Simulation summary

| Crystal | Symmetry | Case | Method | Remark | Result |
|---|---|---|---|---|---|
| (2×1)-reconstructed Si(100) surface with each dimer capped by one OH and one H and all OH on the same side of the row | - | band of the wag of CH2 bonded to C and N (mixed with the umbrella of CH3 bonded to C; 3 modes per cell) at the reacting site after the step O-H* + Hf(NEtMe)4 → O-Hf(NEtMe)3* + HNEtMe, 1.2 nm² surface cell | r2SCAN+rVV10 | not checked against measurements; this method's intensities are noisy on Si and Ge, and weak ones by twofold or more; the product may have lower forms | IR intensity per cell with the field normal to the surface 4.8 km/mol |
| low-density non-crystalline InGaZnO4 (mass density 5.24 g/cm³) | - | O atom (bonded to 2 In and 1 Zn at 1.90 to 2.13 Å), defect-free, melt-quenched sample 5 | LAK on r2SCAN geometries | such values missed their lab check; a learned potential made the glass | ¹⁷O quadrupolar coupling constant C_Q 5.02 MHz |
| rhombohedral Sb2Te3 | R-3m | boron-on-tellurium substitution (B_Te), substitutional on Wyckoff letter c (multiplicity 6), antimony coordination number 3, mean neighbour distance 3.00 Å | DD-RSH-CAM | an unsure finite-size correction; spin-orbit coupling matters here, and is left out; may be too deep; a charge may not be stable; this method missed its lab check | (-/2-) level relative to the valence band maximum 0.05 eV; (-/2-) level's depth below the conduction band minimum 0.23 eV; (2-/3-) level relative to the valence band maximum 0.23 eV; (2-/3-) level's depth below the conduction band minimum 0.05 eV |
| the fcc Rh(111) / L10 TiAl(101) junction | - | listed from the bottom up, matched at 13:6 surface cells, strained by up to 1%, each crystal's close-packed rows turned from the last one's by 16° | r2SCAN meta-GGA | an idealized interface | interplanar distance across the Rh/TiAl interface (Rh lower, TiAl upper) 2.11 Å; closest Rh–Al contact across the lower Rh/upper TiAl interface 2.36 Å; closest Rh–Ti contact across the lower Rh/upper TiAl interface 2.29 Å |
| amorphous Al2O3 with 7.2 OH/nm² | - | MoCl5 adsorbed on a full inhibitor layer of dichlorodimethylsilane (bound by SiMe2Cl2 + H* → SiC2H6Cl* + HCl; 3.6 per nm²), surface cell area 1.11 nm² | transition-state theory on r2SCAN+rVV10 | not checked against measurements; one patch of a glass that a learned potential made; the slab has a lower form; with estimated vibrations | log10 of the rate coefficient for molecular desorption in s⁻¹ at 250 °C 13.0 |
| Ga2O3 (gallium oxide) | C2/m | isostructural with β-Ga2O3, a > c > b, 104° between a and c, shear plane (001), shear direction [010], remaining stresses relaxed | r2SCAN meta-GGA | - | bond distance r_Ga–O (bond with the largest elongation, shear strain 0%) 2.078 Å; bond distance r_Ga–O (bond with the largest elongation, shear strain 1.4%) 2.095 Å; bond distance r_Ga–O (bond with the largest elongation, shear strain 3.5%) 2.126 Å; bond distance r_Ga–O (bond with the largest elongation, shear strain 7%) 2.193 Å; bond distance r_Ga–O (bond with the largest elongation, shear strain 8.8%) 2.244 Å; bond distance r_Ga–O (bond with the largest elongation, shear strain 9.4%) 2.273 Å |
| heavily doped InGaZnO4 (R3m) in which 1.4×10²¹ niobium atoms per cm³ replace 11.1% of the gallium atoms | - | periodically doped crystal, Ga and Zn segregated by layer, neutral dopants in a C_s configuration, cell held at the pristine r2SCAN size and shape, no spin-orbit interaction | TASK on r2SCAN geometries | the same calculation in HSE06 missed its lab check; another form is close in energy, and other methods may prefer it | calculated energy gap change due to doping, between the band edges of host character 0.077 eV |
| single Na atom on free-standing ML 1H-MoS2 with one empty S column | - | - | RPBE on r2SCAN+rVV10 geometries | the same calculation in r2SCAN+rVV10 missed its lab check | E_ads at the most favorable site, referenced to the isolated atom, positive for binding 1.89 eV; E_TS (through-sheet penetration, free atom = 0) 4.63 eV; energy at the most stable site relative to an adatom on the pristine sheet -1.02 eV; saddle-point energy for permeation through the sheet, relative to an adatom on the pristine sheet 5.50 eV |
| the 180° domain wall on (31-40) in wurtzite SiC | - | an IDB* with a kink every 3½ cells, whose step moves those kinks, at -4% biaxial strain across the polar axis | r2SCAN meta-GGA | not checked against measurements | domain wall energy 611.9 mJ/m²; domain-wall migration barrier per unit area 352.8 mJ/m²; polarisation difference between the two domains separated by the wall 419.4 μC/cm2 |
| the aqueous cleavage of the Si-O bond of Si(OSiH3)2(NH2)-OSiH3 (a cluster model of silicon oxynitride) by HF2⁻ | - | 3 further explicit waters, etchant at 1 mol/L, associative path | PBE0-D3(BJ)/SMD//B3LYP-D4 | this method missed its lab check; the change with temperature is unreliable; probably overstates the barrier, as another protonated group would leave first | per-bond log10 TST rate (rate in s⁻¹) for 1 M etchant at T = 80 °C 2.9 |
| amorphous mixed oxide of indium, gallium and zinc in the atomic proportions 1:1:2 | - | In atom (neighbours O at 2.10, 2.19, 2.21 and 2.24 Å; nearest metal Zn at 3.06 Å; 2.08 Å from the defect) with the most spin in its sphere at an O vacancy (charge +1; the missing O was bonded to 2 In and 1 Ga; nearest metals In at 2.1 Å, Ga at 2.5 Å, In at 2.6 Å, Zn at 3.1 Å and In at 4.0 Å) | r2SCAN meta-GGA | not checked against measurements; a learned potential made the glass; this method's Ga and In couplings were 30 to 70% too small in two measured radicals; the isotropic part lacks core polarization; this form is never the stable one in HSE06 | ¹¹⁵In hyperfine tensor average (A_xx + A_yy + A_zz)/3 4756 MHz; weakest principal hyperfine coupling to the indium-115 nucleus 4678 MHz; intermediate-magnitude principal value of the ¹¹⁵In hyperfine tensor 4688 MHz; A_max(¹¹⁵In) (hyperfine principal value of largest magnitude) 4903 MHz |
| polar orthorhombic (Pca21) Hf0.5Zr0.5O2 with Ge on 18.8% of the cation sites | - | stress-free, one quasi-random Hf13Zr13Ge6O64 cell | r2SCAN+rVV10 | the polar phase is strongly distorted; the cell is held, and may deform if free | effective polar phonon frequency 253 cm^-1 |